First-principles data

At the PBE+D3(BJ) level, V2CO2 in I-4m2 shows a DOS within ~0.2 eV of EF of 0.768 states/eV per atom, a spin polarisation in the vicinity of the Fermi level of 48.55 % and a highest spin moment of any atom of 0.430 μB.

At the DFT-PBEsol level, a (110)-oriented slab of gallium phosphide (approximately 10 Å thick, with Sb on the outermost P sites) (remark: doubtful) shows a DOS within ~0.2 eV of EF of 0.062 states/eV per atom.

At the DFT-PBEsol level, fcc lithium shows a DOS within ~0.2 eV of EF of 0.498 states/eV per atom and an average band velocity magnitude at EF of 7.954 10⁵ m/s.

According to r2SCAN+rVV10, ordered Ta0.5Nb0.5C in No. 123 has a DOS within ~0.2 eV of EF of 0.313 states/eV per atom and an average band velocity magnitude at EF of 9.084 10⁵ m/s.

At the DFT-PBEsol level, the (010) surface of CoAl7 in C2/m (7.1 Å film) (remark: doubtful) shows a DOS within ~0.2 eV of EF of 0.627 states/eV per atom.

At the DFT-PBE level, the (001) face of ordered PdGe0.5Si0.5 in No. 11 (t_film = 6.3 Å) shows a DOS within ~0.2 eV of EF of 0.590 states/eV per atom.

According to DFT (LDA), a sheet of VSSe in P3m1 (1 layer) (remark: doubtful) has a DOS within ~0.2 eV of EF of 0.887 states/eV per atom.

At the WC level, the (111) face of AuCu3-type YSn3 in No. 221 (t_film = 10.7 Å) (remark: doubtful) shows a DOS within ~0.2 eV of EF of 0.489 states/eV per atom.

According to DFT-PBE, the (001) face of V2WGe6 in No. 21 (t_film = 19.9 Å) has a DOS within ~0.2 eV of EF of 0.716 states/eV per atom.

According to rev-vdW-DF2, a two-dimensional crystal of CuSnO2 in No. 99 (2-layer stack) (remark: doubtful) has a DOS within ~0.2 eV of EF of 0.276 states/eV per atom.

At the DFT (LDA) level, the (110) face of VNbN2 in No. 36 (t_film = 11.8 Å) shows a DOS within ~0.2 eV of EF of 0.521 states/eV per atom.

According to DFT-PBEsol, MnP-type nickel monosilicide has a DOS within ~0.2 eV of EF of 0.258 states/eV per atom.

According to DFT-PBEsol, the (11-20) face of Ti2CN in No. 166 (t_film = 6.0 Å) has a DOS within ~0.2 eV of EF of 0.558 states/eV per atom.

According to DFT-r2SCAN, AgCuAl2 in No. 160 has a DOS within ~0.2 eV of EF of 0.273 states/eV per atom.

At the DFT-r2SCAN level, the (001) face of NbIrSi in No. 62 (t_film = 10.9 Å) shows a DOS within ~0.2 eV of EF of 0.631 states/eV per atom.

According to DFT-PBE, a (100)-oriented slab of ordered PtGe0.5Si0.5 (film thickness ca. 8 Å, Miller indices {110} in the underlying tetragonal lattice, Sn substitution at the outermost Ge positions) has a DOS within ~0.2 eV of EF of 0.366 states/eV per atom.

According to DFT-r2SCAN, a sheet of ZrTiSe4 in P2/m (4 layers) (remark: doubtful) has a DOS within ~0.2 eV of EF of 0.115 states/eV per atom.

At the DFT-PBE level, the (100) surface of HgIn2 in I4/mmm (8.6 Å film) shows a DOS within ~0.2 eV of EF of 0.424 states/eV per atom.

At the DFT-PBE level, a (001)-oriented slab of ScAu2 (approximately 13 Å thick, with Ag on the outermost Au sites) (remark: doubtful) shows a DOS within ~0.2 eV of EF of 0.579 states/eV per atom.

At the DFT-PBE level, SrCa5 in No. 12 shows a DOS within ~0.2 eV of EF of 1.283 states/eV per atom.

At the DFT-PBE level, the (001) surface of RuNiGe2 in P21/m (18.9 Å film) shows a DOS within ~0.2 eV of EF of 0.399 states/eV per atom.

At the DFT (LDA) level, the (100) face of pyrite-type palladium diselenide (t_film = 9.3 Å) shows a DOS within ~0.2 eV of EF of 0.413 states/eV per atom.

According to DFT-PBE, the (110) face of Fe2PtPd in No. 47 (t_film = 6.5 Å) has a DOS within ~0.2 eV of EF of 0.846 states/eV per atom and a highest spin moment of any atom of 3.041 μB.

At the RPBE level, a (100)-oriented slab of SrAl4 (approximately 9 Å thick, with La on the outermost Sr sites) (remark: doubtful) shows a DOS within ~0.2 eV of EF of 0.393 states/eV per atom.